Calculated properties

Task: estimate the r²SCAN+rVV10 result for InSn2Br5 in I4/mcm.
Answer: shear modulus 11 GPa and Young's modulus 26 GPa

Task: estimate the r²SCAN+rVV10 result for BiMg2AlTe2 in P3m1, #156.
Answer: volume 32.8 Å³/atom

Task: estimate the HSE06 result for Ge2IrO6 in P4_2/mnm, #136.
Answer: calculated least direct gap 1.60 eV

Q: What does Slack's formula on r²SCAN+U's elastic constants give for CuRhO2 in P6_3/mmc, #194?
A: The lattice thermal conductivity at 300 K by Slack's formula is 2.4 W/(m K).

Q: What does r²SCAN+rVV10 give for MgIn4ON4 in Cmc21?
A: The volume is 14.8 Å³/atom.

Q: What does r2SCAN give for SrBeI4 in Pnma, #62?
A: The net moment is 0.00 μB/atom.

Q: What does a thermal average over PBEsol's bands (fitted to HSE06's, with spin-orbit coupling) give for ordered W0.5Mo0.5SeS in P-6m2, #187 (carriers: holes)?
A: The holes' conductivity mass on HSE06's bands is 0.621 mₑ.

Q: What does Boltzmann equation in r²SCAN+U give for CuO in P4/mbm (temperature: 300)?
A: The mean width of the phonons, as a share of their frequency, in r2SCAN+U at 300 K is 0.9 % and the share of the lattice thermal conductivity that is tunnelling between modes at 300 K by the Boltzmann equation in r2SCAN+U is 0.69 %.

Task: estimate the r2SCAN result for KGa5SnP6(11-21) surface in P3m1, #156 (remark: may be polar).
Answer: surface energy 0.82 J/m2

Task: estimate the r²SCAN, from the Fermi surface result for Lu2Rh3Al9 in Cmcm, #63.
Answer: mean plasma frequency 3.38 eV

Task: estimate the r²SCAN+rVV10 result for MgAl2SiAs4(110) surface in I-4, #82.
Answer: surface energy 1.05 J/m2

Q: What does a fit to the RPA's screening (on r²SCAN's bands) give for tetragonal scheelite bismuth vanadium tetraoxide in I4_1/a, #88?
A: The inverse range of the screening is 1.36 Å⁻¹.

Task: estimate the a learned potential, on a structure that the potential relaxed and DFT didn't result for ordered Sn0.5Ge0.5O2 in P2/c, #13.
Answer: volume by a learned potential, on a structure that it relaxed and DFT didn't 10.22 Å³ per atom, formation energy by a learned potential, on a structure that it relaxed and DFT didn't -1.967 eV per atom and energy above rivals by a learned potential, on a structure that it relaxed and DFT didn't 36 meV per atom

Q: What does r2SCAN give for calcium indium oxide(331) surface in Fd-3m, #227 (remark: may be polar)?
A: The surface energy is 1.44 J/m2.

Task: estimate the r²SCAN+rVV10 result for Sn5P12S5(001) surface in Pm, #6.
Answer: surface energy 0.19 J/m2

Task: estimate the r2SCAN result for Rh4Be3Al in Im-3m, #229.
Answer: volume 11.3 Å³/atom